Simulation summary

clean (110) surface of rutile-phase TiO2 following HCl adsorption to a coverage of 1.7 molecules/nm², 1.15 nm² cell
functional: r²SCAN+rVV10
remark: from a provisional projection; sensitive to the slab's thickness
mean ICOHP of the intact O–Ti back bonds before modification, for surface O bonded to 1 H of the added atoms: -6.06 eV
bond-averaged ICOHP for intact back bonds from surface O with 1 added H to neighboring Ti, after modification: -3.70 eV